Computed values

InGaZnO4 quenched into the amorphous state at 3 K ps⁻¹, In atom (bonded to 5 O; 2.72 Å from the defect) at an O vacancy (charge 0; the missing O was bonded to 3 In and 1 Zn; nearest metals In at 1.4 Å, In at 2.0 Å, In at 2.7 Å, Zn at 2.7 Å and Ga at 3.1 Å) | DFT (r2SCAN) (remark: not checked against measurements; a learned potential made the glass; it may ionize in a larger cell; with the core hole its sign may differ) | initial-state In 1s binding-energy shift (relative to its element's mean in the defect-free film) 0.17 eV | initial-state In 1s binding-energy shift (relative to the same atom without the defect) 0.19 eV
In-Zn-O in the amorphous phase (In:Zn at. ratio 1:1), In atom (bonded to 5 O; 3.51 Å from the defect) at an O vacancy (charge 0; the missing O was bonded to 1 In and 3 Zn; nearest metals Zn at 1.5 Å, Zn at 1.7 Å, Zn at 1.7 Å, Zn at 2.7 Å and In at 3.0 Å) | DFT (r2SCAN) (remark: not checked against measurements; a learned potential made the glass; it may ionize in a larger cell; includes a lasting rearrangement of the glass; with the core hole its sign may differ) | initial-state In 1s binding-energy shift (relative to its element's mean in the defect-free film) -0.15 eV | initial-state In 1s binding-energy shift (relative to the same atom without the defect) -0.19 eV
In-Ga-O in the amorphous phase (In:Ga at. ratio 1:1), In atom (bonded to 5 O; to 6 O without the defect; 2.49 Å from the defect) at an O vacancy (charge +2; the missing O was bonded to 3 In and 1 Ga; nearest metals In at 2.2 Å, Ga at 2.3 Å, In at 2.5 Å, In at 2.6 Å and Ga at 3.8 Å) | DFT (r2SCAN) (remark: not checked against measurements; a learned potential made the glass; without the cell's charged background, about 0.2 eV higher per unit of positive charge; with the core hole its sign may differ) | initial-state In 1s binding-energy shift (relative to its element's mean in the defect-free film) 0.10 eV | initial-state In 1s binding-energy shift (relative to the same atom without the defect) 0.15 eV
amorphous In-Ga-Zn oxide (In:Ga:Zn = 2:1:1), In atom (bonded to 5 O; 3.54 Å from the defect) at an O vacancy holding two H (charge 0; as two H on metals; the missing O was bonded to 4 In; nearest metals In at 1.9 Å, In at 2.4 Å, In at 2.6 Å, In at 3.5 Å and In at 3.6 Å) | DFT (r2SCAN) (remark: not checked against measurements; a learned potential made the glass; includes a lasting rearrangement of the glass; with the core hole its sign may differ) | initial-state In 1s binding-energy shift (relative to its element's mean in the defect-free film) 0.45 eV | initial-state In 1s binding-energy shift (relative to the same atom without the defect) 0.18 eV
amorphous multicomponent oxide with In, Ga and Zn cations in a mole ratio of 4:1:1, In atom (bonded to 6 O; 3.92 Å from the defect) at an O vacancy (charge 0; the missing O was bonded to 4 In; nearest metals In at 1.6 Å, In at 2.0 Å, In at 2.2 Å, In at 2.6 Å and Ga at 3.7 Å) | DFT (r2SCAN) (remark: not checked against measurements; a learned potential made the glass; it may ionize in a larger cell; with the core hole its sign may differ) | initial-state In 1s binding-energy shift (relative to its element's mean in the defect-free film) -0.06 eV | initial-state In 1s binding-energy shift (relative to the same atom without the defect) 0.03 eV
amorphous multicomponent oxide with In, Ga and Zn cations in a mole ratio of 2:1:2, In atom (bonded to 5 O; 3.33 Å from the defect) at an O vacancy holding one H (charge -1; as H on metal; the missing O was bonded to 2 Ga and 1 Zn; nearest metals Zn at 1.7 Å, Ga at 1.8 Å, Ga at 2.6 Å, Zn at 2.9 Å and In at 3.2 Å) | DFT (r2SCAN) (remark: not checked against measurements; a learned potential made the glass; it may ionize in a larger cell; metals trap two of the electrons, and in HSE06 such forms are almost never as stable as charge +1; includes a lasting rearrangement of the glass; without the cell's charged background, about 0.2 eV higher per unit of positive charge; with the core hole its sign may differ) | initial-state In 1s binding-energy shift (relative to its element's mean in the defect-free film) 0.35 eV | initial-state In 1s binding-energy shift (relative to the same atom without the defect) -0.07 eV
amorphous In-Ga-Zn oxide (In:Ga:Zn = 4:2:3), In atom (bonded to 5 O and 1 H; to 5 O without the defect; 2.14 Å from the defect) at interstitial H (charge -1; as H on metal; nearest metals In at 1.8 Å, In at 2.1 Å, Zn at 2.5 Å, Ga at 2.5 Å and Zn at 3.2 Å) | DFT (r2SCAN) (remark: not checked against measurements; a learned potential made the glass; usually not the lowest form at this charge; without the cell's charged background, about 0.2 eV higher per unit of positive charge; with the core hole its sign may differ) | initial-state In 1s binding-energy shift (relative to its element's mean in the defect-free film) -0.06 eV | initial-state In 1s binding-energy shift (relative to the same atom without the defect) 0.01 eV
amorphous multicomponent oxide with In, Ga and Zn cations in a mole ratio of 1:1:2, In atom (bonded to 6 O; 3.52 Å from the defect) at an O vacancy holding one H (charge -1; as H on metal; the missing O was bonded to 2 In and 2 Zn; nearest metals Zn at 1.6 Å, In at 1.9 Å, Zn at 2.3 Å, In at 2.8 Å and Zn at 3.5 Å) | DFT (r2SCAN) (remark: not checked against measurements; a learned potential made the glass; metals trap two of the electrons, and in HSE06 such forms are almost never as stable as charge +1; without the cell's charged background, about 0.2 eV higher per unit of positive charge; with the core hole its sign may differ) | initial-state In 1s binding-energy shift (relative to its element's mean in the defect-free film) 0.12 eV | initial-state In 1s binding-energy shift (relative to the same atom without the defect) 0.13 eV
amorphous-phase In2O3, In atom (bonded to 5 O; 3.98 Å from the defect) at interstitial H (charge +1; as a hydroxyl; nearest metals In at 2.6 Å, In at 2.8 Å, In at 2.9 Å, In at 3.2 Å and In at 3.3 Å) | DFT (r2SCAN) (remark: not checked against measurements; a learned potential made the glass; without the cell's charged background, about 0.2 eV higher per unit of positive charge; with the core hole its sign may differ) | initial-state In 1s binding-energy shift (relative to its element's mean in the defect-free film) -0.16 eV | initial-state In 1s binding-energy shift (relative to the same atom without the defect) 0.01 eV
amorphous In-Ga-Zn oxide (In:Ga:Zn = 5:1:6), In atom (bonded to 6 O; 3.53 Å from the defect) at interstitial H (charge -1; as H on metal; nearest metals In at 1.9 Å, Zn at 1.9 Å, Zn at 3.0 Å, In at 3.1 Å and In at 3.3 Å) | DFT (r2SCAN) (remark: not checked against measurements; a learned potential made the glass; usually not the lowest form at this charge; without the cell's charged background, about 0.2 eV higher per unit of positive charge; with the core hole its sign may differ) | initial-state In 1s binding-energy shift (relative to its element's mean in the defect-free film) 0.11 eV | initial-state In 1s binding-energy shift (relative to the same atom without the defect) 0.01 eV
In-Ga-O in the amorphous phase (In:Ga at. ratio 3:1), In atom (bonded to 6 O; 3.01 Å from the defect) at an O vacancy holding one H (charge -1; as H on metal; the missing O was bonded to 4 In; nearest metals Ga at 1.6 Å, In at 2.2 Å, In at 2.3 Å, In at 2.6 Å and In at 3.7 Å) | DFT (r2SCAN) (remark: not checked against measurements; a learned potential made the glass; it may ionize in a larger cell; metals trap two of the electrons, and in HSE06 such forms are almost never as stable as charge +1; without the cell's charged background, about 0.2 eV higher per unit of positive charge; with the core hole its sign may differ) | initial-state In 1s binding-energy shift (relative to its element's mean in the defect-free film) -0.16 eV | initial-state In 1s binding-energy shift (relative to the same atom without the defect) -0.28 eV
amorphous multicomponent oxide with In, Ga and Zn cations in a mole ratio of 3:1:1, In atom (bonded to 5 O; 3.17 Å from the defect) at an O vacancy holding one H (charge +1; as H on metal; the missing O was bonded to 3 In and 1 Ga; nearest metals Ga at 1.7 Å, In at 2.3 Å, In at 2.6 Å, In at 2.7 Å and In at 3.3 Å) | DFT (r2SCAN) (remark: not checked against measurements; a learned potential made the glass; without the cell's charged background, about 0.2 eV higher per unit of positive charge; with the core hole its sign may differ) | initial-state In 1s binding-energy shift (relative to its element's mean in the defect-free film) 0.13 eV | initial-state In 1s binding-energy shift (relative to the same atom without the defect) -0.02 eV